With r2SCAN meta-GGA, we obtain for AgRhS2 (space group No. 166) a hot-electron cooling rate −dE/dt from polar LO-phonon emission of 0.05 eV/ps, a hot-electron polar optical phonon emission time of 602.1 fs, a hot-electron effective mass of 0.336 m_0 and a 1/ε∞ − 1/ε_0 entering the cooling rate of 0.0016.
With r2SCAN+rVV10, we obtain for BaAg2Se2 (space group No. 164) a hot-electron cooling rate −dE/dt from polar LO-phonon emission of 0.491 eV/ps, a hot-electron polar optical phonon emission time of 22.7 fs, a hot-electron effective mass of 0.180 m_0, a hot-hole cooling rate due to polar phonons of 1.103 eV/ps, a polar LO-phonon emission time τem of hot holes of 10.1 fs and a hot-hole mass of 0.808 m_0.